First-principles data

## Ru(0001) surface with a 1/4 ML p(2×2) oxygen adlayer in hcp hollow sites, surface Ru atom (bonded to 9 Ru, and to O and C of the adsorbate; 1.2 Å below the adsorbate-free surface's top heavy atom; one of 2 alike) beside the adsorbed product of the step Ru(dmbd)(CO)3 → Ru(dmbd)(CO)2* + CO* (dmbd = 2,3-dimethylbutadiene), θ = 0.99 nm⁻²
RPBE ΔSCF on r2SCAN+rVV10 geometries results
remark: its lab check passed, but had no case like this; the product may have lower forms
BE(Ru 3d5/2) relative to the Fermi edge with single-line experimental calibration: 279.79 eV
ΔBE(Ru 3d5/2) vs. the substrate peak: -0.20 eV